formula & space group & system & functional & remark & result \\
\hline
Cu & #225 & P_i center, preferred site, P with 6 neighboring Cu, host Cu displaced from regular lattice positions & DFT (r2SCAN) & - & partial charge on phosphorus from Bader analysis -0.38 e; P Bader volume 12.8 Å3 \\
wurtzite GaN & #186 & P_N–H_i, charge -1, atom: P with 4 Ga at 2.20 to 2.25 Å, part of the defect & DFT (r2SCAN) & - & net Bader charge on P in the ground state -1.04 e \\
NiSi & #62 & migration of the P interstitial, at rest P takes a site of Ni and pushes that atom out, at the highest saddle for diffusion in three dimensions, P next to 4 Si and 5 Ni, host Si displaced off the lattice sites & DFT (r2SCAN) & - & partial charge on phosphorus from Bader analysis -1.32 e; P Bader volume 14.6 Å3 \\
clean RuAl(110) surface & - & P atom (in HP; bonded to H, and to 2 Ru of the surface) of reacted PH3 (split into HP (on Ru) and 2 × H (on Ru)), surface coverage 1.00 nm⁻² & r2SCAN on r2SCAN+rVV10 geometries & other products may be lower & P Bader charge (ground state) 0.17 e; Bader charge on P in the core-hole state, including the charge of the hole -0.46 e; Bader electron gain ΔN of the adsorbate in response to core ionization (overestimates the transferred charge) 1.18 \\
zinc-blende InP & F-43m & Sb on In's site, charge 0, atom: P with 3 In at 2.57 Å and 1 Sb at 2.65 Å, 2.7 Å from the defect & DFT (r2SCAN) & - & net Bader charge on P in the ground state -0.81 e; change in P Bader charge relative to the perfect crystal 0.01 e \\
clean (110) surface of molybdenum & - & P atom (bonded to 4 Mo of the surface) of reacted PCl3 (split into P (on Mo) and 3 × Cl (on Mo)), surface coverage 0.89 nm⁻² & r2SCAN on r2SCAN+rVV10 geometries & other products may be lower & P Bader charge (ground state) -0.73 e; Bader charge on P in the core-hole state, including the charge of the hole -0.85 e; Bader electron gain ΔN of the adsorbate in response to core ionization (overestimates the transferred charge) 1.13 \\
SiC & P63mc & P on C's site at the stacking fault (4,1) on (0001), 4H polytype, Zhdanov numbers counted towards the Si face, charge +1 & r2SCAN (VASP) & - & net atomic charge of P from Bader analysis, site nearest the fault plane -2.0 e; minimum P–Si separation for the site nearest the fault plane 2.139 Å; off-site shift Δr(P) at the site closest to the fault 0.01 Å; QTAIM charge of P at a site remote from the fault -2.1 e; shortest nearest-neighbour distance d(P–Si) at a site remote from the fault 2.142 Å; off-center displacement of P far from the fault 0.03 Å \\
interstitial P in amorphous Ta2N & - & geometry-optimized from the largest cavities, site average & DFT (r2SCAN) & a learned potential made the glass & QTAIM charge of P at the saddle point of the hop with the smallest migration barrier -1.42 e; Bader atomic volume of P at the saddle point of the lowest-barrier jump 18.5 Å3; magnetic moment on P at the transition state for the lowest-energy-barrier hop 0.0 μ_B; dNN(P) at the saddle point of the lowest-barrier hop 2.35 Å \\
bare Co(0001) & - & P atom (in PH2; bonded to 2 H, and to 3 Co of the surface) of reacted PH3 (split into PH2 (on Co) and H (on Co)), coverage 1.19 per nm² & r2SCAN on r2SCAN+rVV10 geometries & other products may be lower & P Bader charge (ground state) 0.43 e; Bader charge on P in the core-hole state, including the charge of the hole -0.30 e; Bader electron gain ΔN of the adsorbate in response to core ionization (overestimates the transferred charge) 1.04 \\
an extra P atom in amorphous TiN & - & relaxed from the largest voids, mean over sites & DFT (r2SCAN) & a learned potential made the glass & QTAIM charge of P at the saddle point of the hop with the smallest migration barrier -1.33 e; Bader atomic volume of P at the saddle point of the lowest-barrier jump 23.6 Å3; magnetic moment on P at the transition state for the lowest-energy-barrier hop 0.0 μ_B; dNN(P) at the saddle point of the lowest-barrier hop 2.25 Å \\
dehydrated a-SiO2 surface carrying free OH groups (1.4 per nm²) alongside strained, exposed Si atoms & - & P atom (in C4H10O3P; bonded to 3 O and C) of reacted BuPO3H2 (split into C4H10O3P (on Si) and H (on O)), surface coverage 0.69 nm⁻² & r2SCAN on r2SCAN+rVV10 geometries & one small patch, and a learned potential made the glass; the surface is metastable, as it has a lower form; other products may be lower & P Bader charge (ground state) 3.48 e; Bader charge on P in the core-hole state, including the charge of the hole 2.76 e; Bader electron gain ΔN of the adsorbate in response to core ionization (overestimates the transferred charge) 0.09 \\
gaseous phosphorus trifluoride (PF3) & - & P atom (bonded to 3 F), in the isolated-molecule limit & r2SCAN on r2SCAN+rVV10 geometries & - & P Bader charge (ground state) 2.40 e; Bader charge on P in the core-hole state, including the charge of the hole 2.65 e \\
CdS & P63mc & P on S's site at the I2 stacking fault on (0001), charge -1 & DFT (r2SCAN) & - & net atomic charge of P from Bader analysis, site nearest the fault plane -0.86 e; nearest-neighbour distance of P at the site closest to the fault plane 2.465 Å; QTAIM charge of P at a site remote from the fault -0.87 e; dNN(P) far from the fault 2.465 Å \\
GaSb & #216 & phosphorus on an antimony site at an antiphase domain boundary lying on (110), charge state 0 & r2SCAN (VASP) & - & net atomic charge of P from Bader analysis, site nearest the fault plane -0.7 e; minimum P–Ga separation for the site nearest the fault plane 2.447 Å; off-site shift Δr(P) at the site closest to the fault 0.05 Å; QTAIM charge of P at a site remote from the fault -0.8 e; shortest nearest-neighbour distance d(P–Ga) at a site remote from the fault 2.436 Å; off-center displacement of P far from the fault 0.01 Å \\
diamond-cubic Ge & - & C_Ge–P_Ge, at the measured lattice, charge -1, atom: P with 3 Ge at 2.36 to 2.37 Å, part of the defect & DFT (r2SCAN) & - & net Bader charge on P in the ground state -0.51 e \\
GaAs & #216 & phosphorus on an arsenic site at an antiphase domain boundary lying on (110), after in-plane rigid-body translation from the ideal configuration, in the 0 charge state & r2SCAN (VASP) & - & net atomic charge of P from Bader analysis, site nearest the fault plane -0.6 e; minimum P–As separation for the site nearest the fault plane 2.354 Å; off-site shift Δr(P) at the site closest to the fault 0.03 Å; QTAIM charge of P at a site remote from the fault -0.8 e; shortest nearest-neighbour distance d(P–Ga) at a site remote from the fault 2.396 Å; off-center displacement of P far from the fault 0.00 Å \\